Computed values

Q: What does DFT-LDA give for W2Fe3P (space group P63/mmc)?
A: The electronic DOS in a window of about ±0.4 eV centered on the Fermi energy is 1.318 states/eV per atom, the spin polarization near EF is -15.39 % and the maximum spin magnetic moment on a single atom is 0.418 μ_B.

Q: What does DFT (r2SCAN) give for Pt2CoAl4 (space group P4/mmm)?
A: The calculated density is 8.888 g/cm3, the average nearest-neighbour interatomic distance is 2.561 angstrom, the length of lattice vector a is 4.205 angstrom, the c is 5.886 angstrom and the Pt-site bond length averaged over the 8 nearest neighbours is 2.566 angstrom.

Task: estimate the DFT (r2SCAN) result for CaFeCl5 (space group C2/c) (remark: not the ground state; doubtful).
Answer: mh* (harmonic average over directions) 1.567 mₑ

Q: What does RPA@r2SCAN give for Cr2CoB2 (space group Immm)?
A: The E_form is -0.34 eV atom⁻¹.